Calculated properties

With r2SCAN+rVV10, we obtain for the band of the wag of SiH2 bonded to Cl and Si (one mode per cell) at the reacting site after the step SiH2Cl2(g) → SiH2Cl* + Cl* (at two bonded surface atoms (bare Si and bare Si)) on otherwise H-terminated Si(110) (supercell cross-section 1.3 nm²) (remark: not checked against measurements; this method's intensities are noisy on Si and Ge, and weak ones by twofold or more; the product may have lower forms) a surface-normal component of the infrared intensity per cell of 94 km/mol.